Calculated properties

Compound & System & Theory & Remark & Activation barrier (from the adsorbed state) [eV] & Transition-state energy (relative to the separated reactants) [eV] & Overall barrier (largest rise from any state to a later one, desorption included) [eV] \\
\hline
TMS-functionalized amorphous SiO2 with 2.1 O-TMS groups/nm² and 2.1 OH groups/nm² & etch step (*O)3Si(OSi(CH3)3) + HF(g) + HF(g) → (*O)3SiF + HF(g) + Si(CH3)3(OH)(g) (HF replacing OSi(CH3)3, with a second HF as the proton's relay), at the Si that starts bonded to O at 1.59, O at 1.61, O at 1.65 and O at 1.65 Å, whose 1.59 Å bond breaks, 1.45 nm² cell & rev-vdW-DF2//r²SCAN+rVV10 & r2SCAN+rVV10 missed its lab check on barriers; one patch of a glass that a learned potential made; one site of one small amorphous model & 0.82 & -0.09 & 1.03 \\